compound, space group, system, theory, remark, result
O-site F dopant in a-InGaZnO4 (270 K/ps quench), -, "O site, original bond lengths 1.80 Å (Ga), 2.16 Å (In), 2.17 Å (In)", DFT (r2SCAN), a learned potential made the glass; not checked against measurements; one site in one model; in a larger cell the conduction band may take its electrons, (-1/+1) level's depth below the conduction band minimum -0.41 eV
the gas-phase dissociative electron attachment e⁻ + BHEt2 → BEt2⁻ + H, -, -, B2GP-PLYP-D3(BJ)//ωB97X-D3(BJ), not checked against measurements, minimum energy thermochemically required for the reaction at 0 K 4.15 eV
α-quartz SiO2, P3221, "C on Si's site next to C on Si's site, charge +1, spin 1/2, about C1 symmetry, nucleus: Si with 4 O at 1.60 to 1.66 Å, 1.66 Å from the atom with the most spin", hybrid DFT (HSE06), the isotropic part lacks core polarization, ²⁹Si principal hyperfine coupling constant (smallest in magnitude) 38.8 MHz; ²⁹Si principal hyperfine coupling constant (intermediate in magnitude) 40.5 MHz; largest-magnitude principal value of the ²⁹Si hyperfine tensor 42.0 MHz
isolated TiO2(001) slab of 5 cation layers cleaved from bulk anatase (I41/amd), -, adsorbate-free, r2SCAN+rVV10, not checked against measurements; these methods wrongly put other TiO2 phases below rutile, "E − E_bulk(rutile, P42/mnm) 478.7 meV per cation; excess energy of the underlying bulk polymorph over bulk rutile (P42/mnm) -4.3 meV per cation"
non-crystalline In-Ga oxide of metal composition In:Ga = 3:1, -, "Ga atom (bonded to 6 O; to 5 O without the defect; 2.63 Å from the defect) at interstitial H (charge -1; as a hydroxyl; nearest metals In at 2.6 Å, Ga at 2.6 Å, In at 2.8 Å, In at 2.8 Å and In at 3.1 Å)", HSE06 on r2SCAN geometries, "such values missed their lab check; a learned potential made the glass; it may ionize in a larger cell; metals trap two of the electrons, and in HSE06 such forms are almost never as stable as charge +1; includes a lasting rearrangement of the glass", C_Q(⁷¹Ga) 13.1 MHz
clean (110) surface of molybdenum, -, "C atom (bonded to H, 2 C and Mo, and to Mo of the surface; C-C 1.44 to 1.48 Å, C-Mo 2.40 Å, C-surface Mo 2.55 Å; one of 2 alike) of intact adsorbed Mo(C6H6)2, surface coverage 0.89 nm⁻²", RPBE ΔSCF on r2SCAN+rVV10 geometries, "its lab check passed, but had no case like this; partly dissociated, with a bond stretched by over 18%; at best metastable, as a reacted form is lower", binding energy Eb of the carbon 1s level with respect to the Fermi energy after calibration to one experimental line 284.46 eV
gaseous CoCp(C2H4)2, -, name: (cyclopentadienyl)bis(ethylene)cobalt, B2GP-PLYP-D3(BJ)//ωB97X-D3(BJ), not checked against measurements; spin-contaminated, ionisation energy (vertical) 7.53 eV
subsurface interstitial H under the Si-terminated C54-TiSi2(111) surface, -, "axes a < b < c, the most weakly bound atom of an adsorbed layer of 10.3 H atoms/nm² (7 per cell), with the others left on the surface, most stable site 2.15 to 4.3 Å deep", rev-vdW-DF2, "the clean surface is partly reconstructed; the layer reconstructs the surface, and other reconstructions may be lower", height h of H above the top atoms of the bare surface -3.65 Å; r(H–nearest Si) 1.80 Å; r(H–nearest Ti) 1.83 Å; distance from H to its nearest H neighbor in the adlayer 4.66 Å; Bader effective charge of H -0.60 e
2H-WS2, P63/mmc, "interstitial H, 2H polytype, at the measured lattice, charge 0, Cs symmetry", DFT (r2SCAN), -, H-S bond distance at the defect site 1.427 Å; net μ_spin 1 μ_B
[Pb(C6H4O2)(H2O)2]⁰(aq), -, "distorted seesaw, singlet, ligand bound by 2 phenolic O; ligand, in any protonation state: catecholate", B3LYP-D4/C-PCM with no outer waters, -, bond length from Pb to the ligand's phenolic O 2.272 Å; distance between lead and the coordinated water oxygen 2.705 Å
rhombohedral (R3m) InGaZnO4 in which 6.25% of the Zn is replaced by Si ([Si] = 7.7×10²⁰ cm⁻³), -, "non-SOC calculation, crystal with distinct Ga and Zn layers, ordered array of charge-neutral dopants, local symmetry Cs, undoped lattice constants from r2SCAN", LAK on r2SCAN geometries, not checked against measurements, "Fermi level position above the CBM (pristine host, same electron density, compensating jellium) 1.390 eV"
"TiN (100), bare", -, "reaction thiophene → C4H3S* + H* (by C-H scission, on the surface's metal atoms), surface cell area 1.16 nm²", r2SCAN+rVV10, not checked against measurements, "reaction energy with the products still adsorbed, referenced to the separated reactants -0.33 eV"
the first transition state in the aqueous cleavage of the Si-N bond of Si(OH)3-NHSiH3 (a cluster model of silicon nitride) by F⁻, -, "1 further explicit water, etchant at 1 mol/L, associative path; at this point: Si-F forms", B3LYP-D4/C-PCM, -, d(Si–N) for the bond to the leaving group 1.714 Å; magnitude of the imaginary frequency ν‡ 141 cm-1; d(Si–F) of the forming bond 2.276 Å; angle of the bond being formed to the leaving-group bond 78 degrees
gas-phase dissociative electron attachment e⁻ + WCl5(OMe2) → WCl5⁻ + Me2O, -, -, r2SCAN-D4//ωB97X-D3(BJ), not checked against measurements, minimum energy thermochemically required for the reaction at 0 K -2.33 eV
bixbyite In2O3, "Ia-3, #206", "chromium atom occupying an indium lattice site, 6-fold O-coordinated In site, mean distance 2.19 Å, total magnetic moment 2 μB for q = +1 and 3 μB for q = 0, metastable configuration for q = 0", hybrid DFT (HSE06), "such barriers missed their lab check, and real ones can be far lower", "classical barrier to electron trapping by the defect in charge state +1, from configuration-coordinate curves 0.00 eV; Eb (Marcus), electron capture, q = +1 0.00 eV"
clean (111) surface of copper, -, "Ga atom (bonded to C, and to 3 Cu of the surface) of intact adsorbed GaMe, surface coverage 1.14 nm⁻²", r2SCAN on r2SCAN+rVV10 geometries, -, "ground-state Bader charge of Ga 0.66 e; Bader charge on Ga in the core-hole state, including the charge of the hole 0.47 e; adsorbate's uptake of Bader electrons in response to core ionisation (overstates the charge transfer) 1.14"
clean RuAl(110) slab, -, "C atom (in C10H8Co; bonded to 2 C and Co, and to 2 Ru of the surface; one of 2 alike) of reacted CoCp2 (split into C10H8Co (on Ru) and 2 × H (on Ru)), surface coverage 1.00 nm⁻²", RPBE ΔSCF on r2SCAN+rVV10 geometries, "its lab check passed, but had no case like this; other products may be lower", binding energy Eb of the carbon 1s level with respect to the Fermi energy after calibration to one experimental line 284.45 eV
Ru, P63/mmc, "(3-1-20) surface, unreconstructed, terrace ending in a close pair of planes, vicinal to (10-10), lowest-energy edge termination in PBEsol, whose least coordinated atom is Ru with 7 neighbours", DFT (PBEsol), not checked against measurements, surface energy 3.81 J m⁻²
L12 Mg3In, Pm-3m, -, RPBE, not checked against measurements, "λep 0.403; electron–phonon transport coupling parameter 0.347; logarithmic mean phonon energy, ω_log 12.6 meV"
an isolated pair of neutral Rh and Os atoms, -, "lowest electronic state found, relative to the separate atoms", scalar-relativistic Hartree-Fock, not checked against measurements, interatomic potential energy U(r) at r = 0.4 Å 7725.3 eV; interatomic potential energy U(r) at r = 0.45 Å 5347.5 eV; interatomic potential energy U(r) at r = 0.5 Å 3785.1 eV; interatomic potential energy U(r) at r = 0.6 Å 2046.4 eV; interatomic potential energy U(r) at r = 0.7 Å 1173.8 eV; interatomic potential energy U(r) at r = 0.8 Å 683.6 eV
Si_3≡Si• near SiO2 on Si0.75Ge0.25(001) strained to the Si lattice, -, "0.8 Å into the Si0.75Ge0.25 from interface 2, total charge +1, reaction: Si-H → bare Si + H in a nearby bond", DFT (r2SCAN), one path at one site in one model; the same calculation in HSE06 missed its lab check, energy of the transition state relative to the neutral passivated site alone and a hole at the valence edge of Si0.75Ge0.25 2.58 eV
dissociation of adsorbed SiClI into adsorbed SiCl and adsorbed I on the Ru/Si-terminated (110) surface of CsCl-type RuSi, -, -, harmonic transition-state theory on rev-vdW-DF2, this method missed its lab check on barriers, "log10 of the rate constant of the forward reaction in s⁻¹ at 200 °C 11.8; log10 of the rate constant of the forward reaction in s⁻¹ at 300 °C 11.9; log10 of the rate constant of the forward reaction in s⁻¹ at 400 °C 11.9; log₁₀(k_−1/s⁻¹), reverse step, per site with θ = 1 for each reacting adsorbate, T = 300 °C 8.1"
aqueous cleavage of the Si-O bond of Si(CH3)3-OSi(OH)3 (a cluster model of a silylated oxide or low-k film) by HF with H3O⁺, -, "adduct-free direct pathway, 1 M etchant as a preformed complex, 3 added explicit waters", r2SCAN-D4/SMD//B3LYP-D4, this method missed its lab check, activation free energy at 25 °C (largest rise from the reactants or any earlier minimum) 95.6 kJ/mol; per-bond log10 TST rate (rate in s⁻¹) for 1 M preassociated etchant at T = 25 °C -4.0
amorphous Si3N4 with 4.3 NH2 and 4.3 NH per nm², -, "(cyclopentadienyl)tris(dimethylamido)hafnium adsorbed on a full inhibitor layer of benzenethiol (bound by PhSH + NH2* → C6H5S* + NH3; 3.4 per nm²), less one molecule per cell,, 1.16 nm² cell, gas at 10 Pa", transition-state theory on ωB97M-V//r2SCAN+rVV10, not checked against measurements; one patch of a glass that a learned potential made; the slab has a lower form; with estimated vibrations, "log₁₀ of the equilibrium fractional surface coverage of the undissociated molecule at 250 °C, reactions excluded -6.6"